{"compound": "cobalt-doped HfO2, monoclinic P21/c polymorph, 6.25% cation-site substitution, 3.12% of O sites vacant as compensation", "system": "stress-free, Hf30Co2O62 SQS supercell, one configuration", "method": "r2SCAN+rVV10", "average Bader charge per Co atom [e]": 1.36, "average Bader charge per Hf atom [e]": 2.72, "average Bader charge per O atom [e]": -1.36}
{"compound": "Co-substituted Pbca Hf0.5Zr0.5O2 (antipolar orthorhombic), Co/(all cations) = 9.38%, compensating O vacancy site fraction = 4.69%", "system": "stress-free, Zr15Hf14Co3O61 SQS supercell, one configuration", "method": "r2SCAN+rVV10", "average Bader charge per Co atom [e]": 1.38, "average Bader charge per Hf atom [e]": 2.72, "average Bader charge per Zr atom [e]": 2.68, "average Bader charge per O atom [e]": -1.35}